Ti₅C₂N₃ (C2/m), O substituting for C (O_C), sublattice concentration 1/6
functional: r2SCAN
D(E) averaged from about 0.4 eV below to about 0.4 eV above E_F: 0.338 states/eV per atom

ordered SnS₁.₅Se₀.₅ (Pm), two-dimensional structure, 2-layer slab
functional: HSEsol
calculated energy gap: 1.63 eV

SnBiSbTe₄ (R3m), neutral missing Bi atom (V_Bi), 28-site supercell, all Δμ = 0 relative to the elemental phases
functional: MACE-MPA-0 (machine-learned potential)
remark: doubtful: it includes the strain energy of another functional's geometry
defect formation enthalpy ΔH_f: 1.22 eV

β-silicon nitride (P6₃/m), O substituting for N (O_N) (site 2 of 2), 4.17% O doping
functional: PBE
remark: doubtful
net spin magnetic moment per cell: 0.423 μB
max. atomic spin moment m_s: 0.020 μB

Na2TaNbO6 (R3)
functional: RPBE
remark: doubtful: it includes the strain energy of another functional's geometry
ΔH_f: -2.42 eV atom⁻¹

Ti2NbCN2 (P3m1), neutral Ti vacancy (next to 6 N), 24-atom cell, from the pure elements
functional: PBEsol
defect formation enthalpy ΔH_f: 3.91 eV

hexagonal-diamond Ge (P63/mmc), (11-20) surface, 12.0 Å film, hydrogen-capped
functional: LDA
electron affinity: 3.47 eV

alpha-sodium aluminate, Ge substituting for Al (Ge_Al), sublattice concentration 1/16
functional: r2SCAN+D3(BJ)
substitution energy: 6.75 eV

magnesium hydride (Imma)
functional: B3LYP
calculated widest DOS gap near the Fermi level E_F: 4.617 eV
calculated HOMO-LUMO gap: 4.617 eV

ZrPtSi₂ (Pmn2₁), (010) face, 11.5 Å thick film
functional: rev-vdW-DF2
calculated energy gap: 0.00 eV

ordered Sn₀.₅Ge₀.₅Bi₂Te₄ (Cm), two-dimensional structure, number of layers: 1
functional: r2SCAN+D3(BJ)
mean distance to the closest neighbouring atom: 3.016 Å
out-of-plane distance between the outermost atoms: 11.45 Å
unit cell dimension a: 4.333 Å
lattice parameter b: 7.512 Å

Li₂ZnSnS₄ (I-4), Ga substituting for Sn (Ga_Sn), sublattice concentration 1/4
functional: SevenNet-0 (machine-learned potential)
substitution energy: -0.18 eV

Pb₂AlNbO₆ (P4/mmm), neutral missing Al atom (V_Al), 40-atom supercell
functional: LDA
mean outward displacement of first-shell atoms from the defect site: 0.132 Å
largest host-atom relaxation distance: 0.283 Å

lanthanum tritelluride, two-dimensional structure
functional: rev-vdW-DF2
work function: 5.54 eV

AuIn₂Sn₂ (Fmm2)
functional: r2SCAN
remark: doubtful: it includes the strain energy of another functional's geometry
ΔH_f: 0.05 eV atom⁻¹

Al₂NP (P3m1), (11-20) face, 3.5 Å thick film
functional: PW91
VBM depth below vacuum: 5.66 eV

niobium nitride (I4₁md), (110) face, 7.1 Å thick film
functional: PBEsol
VBM depth below vacuum: 2.84 eV

AuFeSe₂ (R3m), (11-20) face, 4.1 Å thick film
functional: SevenNet-0 (machine-learned potential)
surface energy γ: 0.13 J m-2

AlIn₄GaSe₆, two-dimensional structure
functional: MACE-MPA-0+D3(BJ) (machine-learned potential)
remark: doubtful: the cell and its end members may not have kept one structure
mixing enthalpy ΔH_mix with respect to In₅GaSe₆ and Al₅GaSe₆ in the same 2D structure: 2.091 meV per atom

CoNiGeSi3 (R3m), (11-20) surface, 3.8 Å film
functional: r2SCAN
work function: 4.67 eV

MgO (P42/mnm), Fe substituting for Mg, 1 in 16
functional: PBEsol
net spin magnetic moment per cell: 4.074 μB
max. atomic spin moment m_s: 3.706 μB

NiCuAl₂ (P4/mmm), (110) face, 8.2 Å thick film
functional: r2SCAN
work function: 4.70 eV

ordered HfAsBr₀.₅I₀.₅ (Pmm2), two-dimensional structure, number of layers: 1
functional: PBE+D3(BJ)
cleavage energy E_cl: 0.33 J m-2

ordered BiSbSe₀.₅S₀.₅Te₂, two-dimensional structure
functional: PBE+D3(BJ)
remark: doubtful: it includes the strain energy of another functional's geometry
mixing enthalpy ΔH_mix with respect to BiSbSeTe₂ and BiSbSTe₂ in the same 2D structure: 2.213 meV per atom